chalcopyrite CuBSe₂; r2SCAN; ΔH_f -0.2 eV/atom
AgMgGaTe3 in Cm; HSE06; ΔH_f -0.6 eV/atom